First-principles data

* Ti2GaC MAX phase (space group P63/mmc), (11-20) surface, 7.6 Å film: PET-MAD-S 1.6 (machine-learned potential) surface energy 2.50 J/m2